Simulation summary

## ordered ScP0.25As0.75 (space group Cmmm, no. 65), +3% uniaxial strain along [010], other dimensions held
r2SCAN meta-GGA results
mean distance to the nearest neighbour: 2.711 Å
shortest distance from As to its first shell of neighbours: 2.718 Å
longest distance from As to its first shell of neighbours: 2.829 Å

## Ta2NbMo3 (space group R-3m, no. 166), on the lattice of Hf2NbMo3
r2SCAN meta-GGA results
mean distance to the nearest neighbour: 2.834 Å
mean distance from the Ta site to its 16 nearest neighbours: 3.190 Å

## CaZnAgGa (space group F-43m, no. 216), on the lattice of CaMgAgGa
r2SCAN meta-GGA results
mean distance to the nearest neighbour: 3.019 Å
mean distance from the Zn site to its 8 nearest neighbours: 3.019 Å

## SrZrO3 (space group R3c, no. 161), on the lattice of CaZrO3
DFT (PBEsol) results
mean distance to the nearest neighbour: 2.107 Å
mean distance from the Sr site to its 6 nearest neighbours: 2.563 Å

## ordered In0.2Ga0.8P0.8Sb0.2 (space group R3m, no. 160), on the lattice of InGa4As4Sb
r2SCAN meta-GGA results
mean distance to the nearest neighbour: 2.489 Å
mean distance from the P site to its 4 nearest neighbours: 2.492 Å

## monoclinic HfO2 (space group P21/c, no. 14), +3.38% shear strain between [001] and [010]
r2SCAN meta-GGA results
mean distance to the nearest neighbour: 2.071 Å
shortest distance from O to its first shell of neighbours: 2.034 Å

## LiTiPdTl (space group F-43m, no. 216), on the lattice of LiTiPdAl
r2SCAN meta-GGA results
mean distance to the nearest neighbour: 2.652 Å
mean distance from the Tl site to its 8 nearest neighbours: 2.652 Å

## ordered Mg0.5Hg0.5Te (space group Pmn21, no. 31), at 4 GPa
HSE06 hybrid DFT results
mean distance to the nearest neighbour: 2.726 Å

## ordered Ga0.25Al0.75N (space group Cm, no. 8), -1.5% biaxial strain in the (001) plane, other dimensions held
r2SCAN meta-GGA results
mean distance to the nearest neighbour: 1.874 Å
shortest distance from Ga to its first shell of neighbours: 1.916 Å
longest distance from Ga to its first shell of neighbours: 1.936 Å

## InTe (space group Fm-3m), +2.4% biaxial strain in the (111) plane, other dimensions held
r2SCAN meta-GGA results
mean distance to the nearest neighbour: 3.164 Å
shortest distance from In to its first shell of neighbours: 3.164 Å
longest distance from In to its first shell of neighbours: 3.164 Å

## wurtzite MgSe (space group P63mc), +2.4% biaxial strain in the (10-10) plane, other dimensions held
r2SCAN meta-GGA results
mean distance to the nearest neighbour: 2.603 Å
shortest distance from Se to its first shell of neighbours: 2.603 Å
longest distance from Se to its first shell of neighbours: 2.623 Å

## BaGeAs2O8 (space group C2/m, no. 12)
r2SCAN meta-GGA results
remark: doubtful: two programs disagree under PBEsol
mean distance to the nearest neighbour: 1.787 Å

## LaIBr2 (space group Cmc21, no. 36), +2% uniaxial strain along [100], other dimensions held
r2SCAN+D3(BJ) results
mean distance to the nearest neighbour: 3.094 Å
shortest distance from I to its first shell of neighbours: 3.318 Å
longest distance from I to its first shell of neighbours: 3.379 Å

## ordered MgSe0.125S0.125Te0.75 (space group Pm, no. 6), +2% uniaxial strain along [010], other dimensions held
HSE06 hybrid DFT results
mean distance to the nearest neighbour: 2.645 Å
shortest distance from Se to its first shell of neighbours: 2.599 Å
longest distance from Se to its first shell of neighbours: 2.608 Å

## ordered In0.875Al0.125P (space group R3m, no. 160), on the lattice of In7AlAs8
r2SCAN meta-GGA results
mean distance to the nearest neighbour: 2.602 Å
mean distance from the P site to its 4 nearest neighbours: 2.623 Å

## SrYSi4 (space group I-4m2, no. 119), on the lattice of SrYAl4
r2SCAN meta-GGA results
mean distance to the nearest neighbour: 2.703 Å
mean distance from the Si site to its 3 nearest neighbours: 2.540 Å

## ordered Ga0.5Al0.5P0.25Sb0.75 (space group Pmm2, no. 25), on the lattice of Ga2Al2PAs3
r2SCAN meta-GGA results
mean distance to the nearest neighbour: 2.371 Å
mean distance from the Sb site to its 4 nearest neighbours: 2.493 Å

## MgYIr2Ga2 (space group P-3m1), +2% biaxial strain in the (0001) plane, other dimensions held
r2SCAN meta-GGA results
mean distance to the nearest neighbour: 2.694 Å
shortest distance from Ir to its first shell of neighbours: 2.550 Å
longest distance from Ir to its first shell of neighbours: 2.808 Å

## Ca6AgAuAl4 (space group I4/mmm, no. 139), on the lattice of Ca6AgAuIn4
DFT (PBEsol) results
mean distance to the nearest neighbour: 3.203 Å
mean distance from the Al site to its 14 nearest neighbours: 3.457 Å

## Ge3Te4 (space group R-3m, no. 166), on the lattice of Sn3Te4
r2SCAN+rVV10 results
mean distance to the nearest neighbour: 2.875 Å
mean distance from the Ge site to its 6 nearest neighbours: 2.963 Å

## beta-SrCN2, +5.4% shear strain between [11-20] and [0001]
HSE06 hybrid DFT results
mean distance to the nearest neighbour: 1.581 Å
shortest distance from C to its first shell of neighbours: 1.228 Å
longest distance from C to its first shell of neighbours: 1.228 Å

## ordered CdS0.2Se0.2Te0.6 (space group R3m, no. 160), on the lattice of Hg5SSeTe3
r2SCAN meta-GGA results
mean distance to the nearest neighbour: 2.708 Å
mean distance from the Cd site to its 4 nearest neighbours: 2.763 Å

## Rb2AuCuSe2 (space group C2/m, no. 12), on the lattice of Rb2AuCuTe2
HSE06 hybrid DFT results
mean distance to the nearest neighbour: 2.823 Å
mean distance from the Se site to its 2 nearest neighbours: 2.381 Å

## PtSi (space group Pm-3m, no. 221), on the lattice of RuSi
r2SCAN meta-GGA results
mean distance to the nearest neighbour: 2.523 Å
mean distance from the Pt site to its 8 nearest neighbours: 2.523 Å

## ReFe2In (space group Fm-3m, no. 225), on the lattice of MnFe2In
DFT (PBEsol) results
mean distance to the nearest neighbour: 2.546 Å
mean distance from the Re site to its 8 nearest neighbours: 2.546 Å

## Ga3AlSb4 (space group Amm2), +2.4% uniaxial strain along [001], other dimensions held
HSE06 hybrid DFT results
mean distance to the nearest neighbour: 2.681 Å
shortest distance from Ga to its first shell of neighbours: 2.679 Å
longest distance from Ga to its first shell of neighbours: 2.685 Å

## AgP2 (space group P21/c, no. 14), +2% biaxial strain in the (100) plane, other dimensions held
r2SCAN meta-GGA results
mean distance to the nearest neighbour: 2.319 Å
shortest distance from P to its first shell of neighbours: 2.215 Å
longest distance from P to its first shell of neighbours: 2.711 Å

## Rh2ZnIn (space group P4/mmm, no. 123), on the lattice of Rh2ZnAl
r2SCAN meta-GGA results
mean distance to the nearest neighbour: 2.552 Å
mean distance from the In site to its 8 nearest neighbours: 2.638 Å

## Cs2NaCdF6 (space group Fm-3m, no. 225), +3.6% biaxial strain in the (001) plane, other dimensions held
r2SCAN meta-GGA results
mean distance to the nearest neighbour: 2.388 Å
shortest distance from Cs to its first shell of neighbours: 3.213 Å
longest distance from Cs to its first shell of neighbours: 3.267 Å

## KZrF5 (space group Immm, no. 71), -1.5% biaxial strain in the (001) plane, other dimensions held
r2SCAN meta-GGA results
mean distance to the nearest neighbour: 2.079 Å
shortest distance from Zr to its first shell of neighbours: 1.973 Å
longest distance from Zr to its first shell of neighbours: 2.063 Å

## ZrTi2GeO8 (space group I-4, no. 82), on the lattice of Hf2ZrGeO8
HSE06 hybrid DFT results
mean distance to the nearest neighbour: 1.889 Å
mean distance from the Ti site to its first shell of neighbours: 2.072 Å

## ZrSn3S7Se (space group P3m1, no. 156), +3.38% shear strain between [11-20] and [1-100]
r2SCAN+D3(BJ) results
mean distance to the nearest neighbour: 2.560 Å
shortest distance from Zr to its first shell of neighbours: 2.551 Å
longest distance from Zr to its first shell of neighbours: 2.583 Å